When the F_O defect in melt-quenched amorphous InGaZnO4 (quench rate: 3 K/ps) (original O-site coordination: 1 Zn + 2 In at 1.99, 2.03 and 2.05 Å, respectively) is calculated with HSE (remark: a learned potential made the glass; not checked against measurements; one site in one model; the ion has left its site, so it's more like an interstitial near a neutral vacancy), the (+1/-1) CTL below the CBM is -0.62 eV.